Calculated properties

[scalar-relativistic MP2] Fe–Ta pair (neutral atoms, isolated), ΔE = E_pair − ΣE_atom, lowest electronic state identified (remark: not checked against measurements; lacks spin-orbit coupling, which matters here): interaction energy at a separation of 1 Å = 116.2 eV, interaction energy at a separation of 1.1 Å = 64.06 eV
[DFT (r2SCAN)] O at the Rh(111)/TiN(111) coincidence interface with N-terminated TiN, substituting for Rh 1.3 Å from the interface plane, one solute atom per 1.00 nm², matched at 16:13 surface cells, rotated by 13.9°, TiN strained by -0.4% and -0.4% (remark: not checked against measurements; an idealized interface, with no sites tried inside the TiN; the solute relaxes over 1 Å off that site): segregation energy from interstitial solution in bulk rhodium (negative when the solute is bound) = -0.51 eV
[DFT (r2SCAN)] α-quartz SiO2, H(i)-Hf(Si), charge -1, C1 symmetry, local vibrational mode: the 2nd highest of 4: harmonic wavenumber ν̃ = 1375 cm⁻¹, ω_harm (72-site cell, 1 k-point) = 1402 cm⁻¹
[scalar-relativistic r2SCAN] Na–Sr pair (neutral atoms, isolated), ΔE = E_pair − ΣE_atom, lowest electronic state identified (remark: not checked against measurements): interaction energy at a separation of 3 Å = 0.130 eV, interaction energy at a separation of 3.25 Å = -0.144 eV, interaction energy at a separation of 3.5 Å = -0.283 eV
[DFT (r2SCAN)] InGaZnO4 (R3m) with Zr on 11.1% of the In sites (1.4×10²¹ cm⁻³), crystal with Ga and Zn in separate layers, periodic array of neutral dopants, at the undoped r2SCAN lattice, no spin-orbit coupling (remark: the same calculation in HSE06 missed its lab check): calculated Eg(doped) − Eg(undoped), taken between host-like band edges = 0.076 eV
[hybrid DFT (HSE06)] AlSb [F-43m], interstitial Mo: shortest Mo–Al bond length, q = +2 = 2.68 Å, shortest Mo–Al bond length, q = +1 = 2.63 Å
[HSE06 on r2SCAN geometries] Al interstitial in a-Al2SiO5, averaged over the lowest-energy site in each cell (remark: not checked against measurements; a learned potential made the glass; a charge between them is left out, as it didn't stay on the guest): charge-state transition level (+/3+) referenced to the VBM = 3.60 eV
[r2SCAN+rVV10] diamond(111), with one H on each top C atom, band of the Mo-Cl stretch of Cl bonded to Mo (mixed with the skeletal bend at Mo bonded to C, Cl and two O; one mode per cell) at the reacting site after the step C-H* + MoO2Cl2 → C-MoO2Cl* + HCl, 0.9 nm² cell (remark: the product may have lower forms): mean length of the bonds involved in the stretch = 2.286 Å, Cartesian spring constant between the bonded atoms along the internuclear axis = 14.2 eV/Å², relative weight of the specified vibration in the band = 70 %
[PBE0-D3(BJ)] gas-phase reaction Ge(iPr-amd)2 → Ge(iPr-amd) + iPr-amd, iPr-amd: N,N'-diisopropylacetamidinato (remark: not checked against measurements): BDE at 298 K = 281.3 kJ mol⁻¹, reaction entropy at 298 K and 1 bar = 246 J/(mol K)
[ωB97M-V//PBE0-D3(BJ)] gas-phase reaction Sc(iBu)Cl2 → ScCl2 + iBu (remark: not checked against measurements): BDE at 298 K = 283.4 kJ mol⁻¹, ΔG_rxn at 298 K and 1 bar = 228 kJ mol⁻¹, ΔG_rxn at 500 K and 1 bar = 189 kJ mol⁻¹, ΔG_rxn at 700 K and 1 bar = 149 kJ mol⁻¹
[a collision-limit estimate on ωB97M(2)//PBE0-D3(BJ)] gas-phase reaction WOCl4(thf) → WOCl4 + THF, thf: tetrahydrofuran (remark: not checked against measurements): common logarithm of an upper bound on the high-pressure-limit rate constant in s⁻¹ at 200 °C = 8.8, common logarithm of an upper bound on the high-pressure-limit rate constant in s⁻¹ at 300 °C = 10.5, common logarithm of an upper bound on the high-pressure-limit rate constant in s⁻¹ at 400 °C = 11.7
[RPBE on rescaled r2SCAN geometries] Ru [P63/mmc], freestanding 2.35 nm thick membrane with (0001) surface orientation, made, thickness 11 ML, temperature 300 K, current direction [11-20] (remark: not checked against measurements): ballistic Landauer conductance per unit width at μ − EF = -0.2 eV = 44.0 G₀/nm, ballistic Landauer conductance per unit width at μ − EF = -0.1 eV = 43.9 G₀/nm, ballistic Landauer conductance per unit width at μ − EF = +0.1 eV = 48.6 G₀/nm, ballistic Landauer conductance per unit width at μ − EF = +0.2 eV = 48.6 G₀/nm
[HSE06 ΔSCF] SiO2 on Si(001) under 1.5% biaxial tension, O atom (bonded to 2 Si at 1.63 Å with an angle of 151°; 6.0 Å from the defect's centre; 5.0 Å into the amorphous SiO2 from the interface) at interstitial H (charge +1; 4.7 Å into the amorphous SiO2 from the interface) in a stack (remark: atoms' shifts narrowly missed their lab check; one small model of the interface): O 1s binding energy shift relative to the average inside the defect-free amorphous SiO2 = 0.56 eV
[ωB97M-V/C-PCM//B3LYP-D4] aqueous cleavage of the Si-O bond of Si(OH)3-OH by acetic acid, 3 added explicit waters, c(etchant) = 1 mol/L, along the associative path (remark: this method missed its lab check): G_rel of the reactant complex (RC) at 25 °C, with the infinitely separated reactants set to zero = 15.6 kJ mol⁻¹, Gibbs free energy difference ΔG at 25 °C of transition state 1 (Si-O formation accompanied by H transfer) with respect to the sum of the isolated reactants = 68.1 kJ mol⁻¹, Gibbs free energy of the first intermediate (adduct) relative to the separated reactants at 25 °C = 52.8 kJ mol⁻¹, Gibbs energy ΔG of the 2nd intermediate (addition complex) relative to the infinitely separated reactants at 25 °C = 52.5 kJ mol⁻¹, Gibbs free energy of TS2 (Si–O bond cleavage) relative to the separated reactants at 25 °C = 63.6 kJ mol⁻¹, Gibbs free energy change from the separated reactants to the product complex at 25 °C = 28.2 kJ mol⁻¹
[PBEsol on r2SCAN+rVV10 geometries] perovskite SrTiO3, (111) film at +2% biaxial strain, space group Cc, pseudocubic axes a ≤ b ≤ c (remark: not checked against measurements; functionals give different space groups): avg. O Born effective charge (BEC, aa component) = -3.03 e, mean oxygen dynamical effective charge along the b axis = -3.08 e, ⟨Z*cc⟩ of O = -3.09 e
[rev-vdW-DF2] the reaction Ti(CH3CH(CH3)O)2* + H* → Ti(CH3CH(CH3)O)* + CH3CH(CH3)OH* on Al-terminated Al3Ti(110) (remark: this method missed its lab check; the saddle is only one stage's, and another may be higher; DFT didn't follow the whole path): activation energy relative to the separately adsorbed reactants = 2.11 eV